DFT results

| Formula | Symmetry | Case | Functional | Remark | Result |
|---|---|---|---|---|---|
| Ti5Mo | P-1 | (110) surface, 7.9 Å film | r²SCAN | - | mean nearest-neighbour (NN) spacing 2.568 angstrom; separation of the film's two opposite outermost atomic planes 6.712 angstrom; smallest interatomic separation 2.365 angstrom |
| Se (010) | Cmcm | 7.8 Å thick film | GGA-PBEsol | - | mean nearest-neighbour (NN) spacing 2.439 angstrom; separation of the film's two opposite outermost atomic planes 6.455 angstrom; smallest interatomic separation 2.350 angstrom |
| CsCl-type ThSb (110) | - | 10.8 Å thick film | r²SCAN | - | mean nearest-neighbour (NN) spacing 3.271 angstrom; separation of the film's two opposite outermost atomic planes 8.413 angstrom; smallest interatomic separation 3.193 angstrom |
| HfTaC2 | P4/nmm | (100) surface, 4.8 Å film | GGA-PBEsol | - | mean nearest-neighbour (NN) spacing 2.183 angstrom; separation of the film's two opposite outermost atomic planes 3.255 angstrom; smallest interatomic separation 2.125 angstrom |
| Cr1 Nb1 (110) | Pm3̄m | 10.8 Å thick film | r²SCAN | - | mean nearest-neighbour (NN) spacing 2.620 angstrom; separation of the film's two opposite outermost atomic planes 8.689 angstrom; smallest interatomic separation 2.580 angstrom |
| Cd5ZnO6 | C2/m | (010) surface, 4.9 Å film | r²SCAN | - | mean nearest-neighbour (NN) spacing 2.214 angstrom; separation of the film's two opposite outermost atomic planes 3.167 angstrom; smallest interatomic separation 2.145 angstrom |
| Mo1 Ni2 Si3 (112̄0) | R3m | 5.6 Å thick film | r²SCAN | - | mean nearest-neighbour (NN) spacing 2.299 angstrom; separation of the film's two opposite outermost atomic planes 3.989 angstrom; smallest interatomic separation 2.241 angstrom |
| Co7 Cu1 (100) | Imm2 | 6.1 Å thick film | r²SCAN | - | mean nearest-neighbour (NN) spacing 2.383 angstrom; separation of the film's two opposite outermost atomic planes 4.994 angstrom; smallest interatomic separation 2.358 angstrom |
| Al2 Ca1 Pt1 | - | (112̄0) surface slab, ca. 9 Å thick, in the ordered crystal's own setting, outermost Al sites occupied by Mg | GGA-PBEsol | - | mean nearest-neighbour (NN) spacing 2.613 angstrom; thickness excluding van der Waals radii 6.991 angstrom; shortest interatomic distance between a substituted site and the remainder of the film 2.638 angstrom |
| Cu1 K5 Sb2 (101̄0) | R3̄m | 5.1 Å thick film | GGA-PBEsol | - | mean nearest-neighbour (NN) spacing 2.984 angstrom; separation of the film's two opposite outermost atomic planes 5.166 angstrom; smallest interatomic separation 2.427 angstrom |
| Pd1 Pt1 Se2 Te2 (010) | Pc | 6.5 Å thick film | r²SCAN | - | mean nearest-neighbour (NN) spacing 2.575 angstrom; separation of the film's two opposite outermost atomic planes 5.124 angstrom; smallest interatomic separation 2.533 angstrom |
| Al4 Ca1 Ni2 Sc1 (010) | Amm2 | 8.0 Å thick film | r²SCAN | - | mean nearest-neighbour (NN) spacing 2.506 angstrom; separation of the film's two opposite outermost atomic planes 6.595 angstrom; smallest interatomic separation 2.389 angstrom |
| As2 Hf1 Mg1 (101̄0) | R3̄m | 6.6 Å thick film | GGA-PBEsol | - | mean nearest-neighbour (NN) spacing 2.575 angstrom; separation of the film's two opposite outermost atomic planes 9.427 angstrom; smallest interatomic separation 2.497 angstrom |
| Ge2 Mn1 Sc2 (100) | P4/mbm | 13.0 Å thick film | r²SCAN | not the ground state | mean nearest-neighbour (NN) spacing 2.646 angstrom; separation of the film's two opposite outermost atomic planes 12.17 angstrom; smallest interatomic separation 2.553 angstrom |
| WMo9 | P4/mmm | (110) surface, 4.4 Å film | r²SCAN | - | mean nearest-neighbour (NN) spacing 2.559 angstrom; separation of the film's two opposite outermost atomic planes 2.072 angstrom; smallest interatomic separation 2.553 angstrom |
| Cr4 Ru1 (100) | I4/m | 12.8 Å thick film | r²SCAN | - | mean nearest-neighbour (NN) spacing 2.379 angstrom; separation of the film's two opposite outermost atomic planes 11.76 angstrom; smallest interatomic separation 2.251 angstrom |
| In1 K1 S1 (001) | Cmcm | 9.0 Å thick film | r²SCAN | - | mean nearest-neighbour (NN) spacing 2.775 angstrom; separation of the film's two opposite outermost atomic planes 6.302 angstrom; smallest interatomic separation 2.597 angstrom |
| scheelite-type ZrGeO₄ (101) | - | 8.8 Å thick film | HSE | - | mean nearest-neighbour (NN) spacing 1.811 angstrom; separation of the film's two opposite outermost atomic planes 8.238 angstrom; smallest interatomic separation 1.722 angstrom |
| ZnP2 | Pna21 | (100) surface, 18.4 Å film | HSE | - | mean nearest-neighbour (NN) spacing 2.235 angstrom; separation of the film's two opposite outermost atomic planes 16.70 angstrom; smallest interatomic separation 2.168 angstrom |
| HgZn2Se2Te | P3m1 | (11-20) surface, 8.4 Å film | HSE | - | mean nearest-neighbour (NN) spacing 2.486 angstrom; separation of the film's two opposite outermost atomic planes 7.001 angstrom; smallest interatomic separation 2.394 angstrom |
| Ce1 Si2 (110) | I4₁/amd | 5.7 Å thick film | r²SCAN | - | mean nearest-neighbour (NN) spacing 2.563 angstrom; separation of the film's two opposite outermost atomic planes 4.233 angstrom; smallest interatomic separation 2.304 angstrom |
| As1 In3 Sb2 (100) | C2/m | 9.1 Å thick film | r²SCAN | - | mean nearest-neighbour (NN) spacing 2.844 angstrom; separation of the film's two opposite outermost atomic planes 8.661 angstrom; smallest interatomic separation 2.398 angstrom |
| Ag2 La3 Zn1 (110) | P4/mmm | 5.3 Å thick film | r²SCAN | - | mean nearest-neighbour (NN) spacing 3.053 angstrom; separation of the film's two opposite outermost atomic planes 2.880 angstrom; smallest interatomic separation 3.043 angstrom |
| Ga2 Ge1 Mg1 O6 (110) | C2/c | 12.9 Å thick film | HSE | - | mean nearest-neighbour (NN) spacing 1.792 angstrom; separation of the film's two opposite outermost atomic planes 12.55 angstrom; smallest interatomic separation 1.679 angstrom |
| Ir1 Si2 Ti2 (100) | P4/mbm | 12.2 Å thick film | r²SCAN | - | mean nearest-neighbour (NN) spacing 2.471 angstrom; separation of the film's two opposite outermost atomic planes 11.17 angstrom; smallest interatomic separation 2.336 angstrom |
| Al3 Sc2 Zn1 (101̄0) | P6₃/mmc | 9.2 Å thick film | r²SCAN | - | mean nearest-neighbour (NN) spacing 2.750 angstrom; separation of the film's two opposite outermost atomic planes 8.046 angstrom; smallest interatomic separation 2.501 angstrom |
| Tl2Cu2GeTe4 | Fmm2 | (110) surface, 4.1 Å film | HSE | - | mean nearest-neighbour (NN) spacing 2.653 angstrom; separation of the film's two opposite outermost atomic planes 3.256 angstrom; smallest interatomic separation 2.484 angstrom |
| Mg2 Pd3 Zn4 (010) | C2/m | 7.8 Å thick film | r²SCAN | - | mean nearest-neighbour (NN) spacing 2.588 angstrom; separation of the film's two opposite outermost atomic planes 6.239 angstrom; smallest interatomic separation 2.539 angstrom |
| B2 La1 N1 Rh2 (100) | I4/mmm | 3.9 Å thick film | r²SCAN | - | mean nearest-neighbour (NN) spacing 1.843 angstrom; separation of the film's two opposite outermost atomic planes 1.899 angstrom; smallest interatomic separation 1.423 angstrom |
| Co3 Cu3 Ni1 (010) | Imm2 | 3.5 Å thick film | GGA-PBEsol | - | mean nearest-neighbour (NN) spacing 2.377 angstrom; separation of the film's two opposite outermost atomic planes 1.971 angstrom; smallest interatomic separation 2.316 angstrom |
| Au1 Cu1 Hf1 Ti1 (110) | P4mm | 6.9 Å thick film | r²SCAN | - | mean nearest-neighbour (NN) spacing 2.669 angstrom; separation of the film's two opposite outermost atomic planes 4.712 angstrom; smallest interatomic separation 2.609 angstrom |
| Al3 Fe4 (101) | I4/mmm | 8.7 Å thick film | r²SCAN | - | mean nearest-neighbour (NN) spacing 2.471 angstrom; separation of the film's two opposite outermost atomic planes 8.310 angstrom; smallest interatomic separation 2.372 angstrom |